First-principles data

r²SCAN+rVV10 gives YBaSe2F (P4/mmm, no. 123) a B_0 of 62 GPa.
r²SCAN+U gives IrNi2CuO6 (R3, no. 146) an elastic stiffness C11 of 294 GPa, an elastic stiffness C12 of 151 GPa, an elastic stiffness C13 of 131 GPa, an elastic stiffness C33 of 260 GPa, an elastic stiffness C44 of 75.7 GPa and an elastic stiffness C14 of 10.1 GPa.
DFT (r2SCAN) predicts that Cu2ScLaSi2 (P-3m1, no. 164) (remark: metallic, and in good metals electrons carry most of the heat) has a K/G of 1.56, a longitudinal wave velocity of 5.80 km s⁻¹, a transverse acoustic velocity of 3.41 km s⁻¹, an average speed of sound of 3.78 km s⁻¹, a characteristic Debye temperature Θ of 427 K and a κ_ph,min of 1.0 W/(m K).
DFT (r2SCAN) gives Pd4Ba3P4 (Pmmm, no. 47) an imaginary part of the dielectric constant due to interband transitions at 3 eV of 7.9 and an imaginary part of the dielectric constant due to interband transitions at 5 eV of 6.2.
r²SCAN+rVV10 gives KCu2TcBr8 (P-1) an effective electron mass along a direction 2° from [010] of 3.6 m_0, an electron effective mass at 19° from c* of 10 m_0 and an electron effective mass at 12° from the normal to the bc plane of 29 m_0.
DFT (r2SCAN) predicts that PtNi6Sb (P-6m2, no. 187) has an EFG V_zz (Sb) of 2.68 ×10²¹ V/m², a η of the EFG at Sb of 0.00, a Sb NQCC (absolute value) of 35.2 MHz and a highest Sb NQR frequency of 10.6 MHz.
DFT (r2SCAN) predicts that Zr5AlPb2 (I4/mcm) has a d ln M/d ln V of 9.62 and a bulk modulus of elasticity of 105 GPa.
DFT (r2SCAN) gives Ca2MgPd3As4 (P-4m2) an EFG V_zz (Ca) of 1.20 ×10²¹ V/m², a η of the EFG at Ca of 0.03, a Ca NQCC (absolute value) of 1.18 MHz, a highest Ca NQR frequency of 0.253 MHz, an EFG V_zz (Mg) of -0.06 ×10²¹ V/m² and a η of the EFG at Mg of 0.00.